crystal, symmetry, method, occupation n_4d per Zr atom, occupation n_5s per Sn atom, mean energy of the filled tin 5s states measured from the valence band edge [eV], occupation n_5p per Sn atom, occupation n_4p per Se atom, mean energy of the filled selenium 4p states measured from the valence band edge [eV]
ZrSnSeS3, "Pmn2_1, orthorhombic", r²SCAN+rVV10, 2.5, 1.2, -7.84, 2.0, 4.4, -1.94